Simulation summary

Calculations on GaCsCl3 [Pm-3m] with DFT (LDA) yield a N(E) within ~0.2 eV of EF of 0.173 states/eV per atom, a polycrystalline shear modulus in the Voigt-Reuss-Hill approximation of 19.47 GPa, a VRH Young's modulus of 50.49 GPa, a stiffness matrix element C11 of 67.89 GPa, a stiffness matrix element C12 of 28.12 GPa and a stiffness matrix element C44 of 19.20 GPa.

Calculations on CdSr2GeN [P21/m] (biaxially strained by -3% in the (001) plane, cell otherwise fixed) with hybrid DFT (HSE06) yield a N(E) within ~0.2 eV of EF of 0.321 states/eV per atom and a mean biaxial stress (tension positive) of -4.091 GPa.

With DFT (r2SCAN), we obtain for PdPtSi [Amm2] (-1.5% axial strain in the [100] direction) a N(E) within ~0.2 eV of EF of 0.199 states/eV per atom, an E_strained − E_unstrained of 0.717 meV atom⁻¹ and an axial stress under uniaxial loading (tensile positive) of -1.267 GPa.

With HSE12s, we obtain for ZnV4C2As [P-6m2] (ε = +1.5% along [11-20], all other strain components zero) a N(E) within ~0.2 eV of EF of 0.411 states/eV per atom, an E_strained − E_unstrained of 3.115 meV atom⁻¹ and an axial stress under uniaxial loading (tensile positive) of 5.452 GPa.

Calculations on Ni3AgPb2Bi [Cm] (on the lattice of Ni3AgSn2Bi) with DFT (r2SCAN) yield a N(E) within ~0.2 eV of EF of 0.515 states/eV per atom.

With DFT (r2SCAN), we obtain for SnSi3C2Ge2 [P-4m2] a N(E) within ~0.2 eV of EF of 0.161 states/eV per atom.

With GAM, we obtain for Zr5TaGe4 [P4/m] (-1% biaxial strain in the (001) plane) (remark: doubtful: the k-mesh, or the interpolation on it, may be too coarse) a N(E) within ~0.2 eV of EF of 0.608 states/eV per atom.

With r2SCAN+D3(BJ)-ATM+SOC, we obtain for B1 scandium antimonide a N(E) within ~0.2 eV of EF of 0.149 states/eV per atom.